First-principles data

transition-state theory on rev-vdW-DF2//r2SCAN+rVV10 predicts that the reaction O-H* + Ru(acac)3 → O-Ru(acac)2* + Hacac (Ru(acac)3 = tris(acetylacetonato)ruthenium) at a full inhibitor layer of acetic acid (bound by AcOH + OH* → C2H3O2* + H2O; 3.4 per nm²), less one molecule per cell, on amorphous SiO2 with 4.1 OH per 100 Å² of surface (lateral cell area 1.45 nm², under 10 Pa of gas) (remark: not checked against measurements; crowded by its periodic images; from a constrained structure, not a true saddle; one patch of a glass that a learned potential made; the slab has a lower form; the top may be a constrained point on the way into the layer; with estimated vibrations) has a log10 of the forward rate constant from the adsorbed state (s⁻¹) at 250 °C of -6.1.

transition-state theory on rev-vdW-DF2//r2SCAN+rVV10 gives bis(1-dimethylamino-2-propoxo)copper adsorbed on clean (111) facet of Cu (lateral cell area 1.48 nm², under 10 Pa of gas) (remark: this method missed its lab check on desorption; a lower, reacted state exists) a log10 θeq of the intact molecule at 250 °C, neglecting reactions of 0.0.

transition-state theory on optB88-vdW//r2SCAN+rVV10 gives the reaction Ru(tmm)(CO)3 → Ru(tmm)(CO)2* + CO* (Ru(tmm)(CO)3 = tricarbonyl(trimethylenemethane)ruthenium) on clean NiAl(110) (lateral cell area 0.92 nm², under 10 Pa of gas) (remark: r2SCAN+rVV10 missed its lab check on sticking probabilities; a higher saddle may lie on the way; a lower path may exist; the adsorbed molecule has a nearly broken bond; with estimated vibrations) a log10 of the forward rate constant from the adsorbed state (s⁻¹) at 250 °C of 7.0.

transition-state theory on optB88-vdW//r2SCAN+rVV10 predicts that the reaction [C8H17O3P]H* + Ru(EtCp)2 → [C8H17O3P]Ru(EtCp)* + EtCpH (Ru(EtCp)2 = bis(ethylcyclopentadienyl)ruthenium) at a full inhibitor layer of octylphosphonic acid (bound by OctPO3H2 → PC8H18O3* + ½ H2; 5.0 per nm²), less one molecule per cell, on clean TiN(100) (lateral cell area 1.78 nm², under 10 Pa of gas) (remark: not checked against measurements; a lower path may exist; from a constrained structure, not a true saddle; its electronic state is in doubt; the final products' energy is unknown; with estimated vibrations) has a log10(r_net / s⁻¹) per site at 150 °C, competing reactions neglected of -80.8, a log10(r_net / s⁻¹) per site at 250 °C, competing reactions neglected of -65.5 and a log10(r_net / s⁻¹) per site at 350 °C, competing reactions neglected of -55.1.

transition-state theory on optB88-vdW//r2SCAN+rVV10 gives the reaction CHO2* + H2 → HCOOH + H* at a full inhibitor layer of HCOOH (bound by HCOOH → CHO2* + ½ H2; 7.4 per nm²) on clean (110) facet of W (lateral cell area 1.48 nm², under 10 Pa of gas) (remark: r2SCAN+rVV10 missed its lab check on layers' densities and losses) an Arrhenius desorption energy E_des of the gaseous product, T = 250 °C of 1.05 eV and a log10 k_des (k_des in s⁻¹) for the gaseous product at 250 °C of 7.2.

r2SCAN+rVV10 gives the reaction Ni(dmap)2 → C10H23N2NiO2* + H* (by C-H scission; Ni(dmap)2 = bis(1-dimethylamino-2-propoxo)nickel) on clean (0001) facet of Ru (A = 1.57 nm² per cell) (remark: not checked against measurements) a reaction energy from the separated reactants to the adsorbed products, with the surface annealed of -4.14 eV.

transition-state theory on ωB97M-V//r2SCAN+rVV10 gives MoO2Cl2 adsorbed on a full inhibitor layer of (dimethylamino)trimethylsilane (bound by SiMe3(NMe2) + H* → SiC3H9* + C2H7N; 3.1 per nm²) on HfO2(-111) (monoclinic, hydroxylated, terminal OH 2.3/nm², bridging OH 2.3/nm²) (lateral cell area 1.31 nm², under 10 Pa of gas) (remark: not checked against measurements; with estimated vibrations) a log10 θeq of the intact molecule at 400 °C, neglecting reactions of -10.2.

transition-state theory on r2SCAN+rVV10 gives the reaction [C4H9S]* + Hf(NMe2)4 → NMe2* + [C4H9S]Hf(NMe2)3 (Hf(NMe2)4 = tetrakis(dimethylamido)hafnium) at a full inhibitor layer of butanethiol (bound by BuSH + NH2* → C4H9S* + NH3; 3.4 per nm²), less one molecule per cell, on Si(100)-(2×1), with one NH2 and one H on each dimer, and every NH2 on the same side of the row (1.18 nm² cell, gas at 10 Pa) (remark: not checked against measurements; from a constrained structure, not a true saddle; the separated products may be too high; with estimated vibrations) a log10(r_net / s⁻¹) per site at 150 °C, competing reactions neglected of -8.5, a log10(r_net / s⁻¹) per site at 250 °C, competing reactions neglected of -8.2 and a log10(r_net / s⁻¹) per site at 350 °C, competing reactions neglected of -7.9.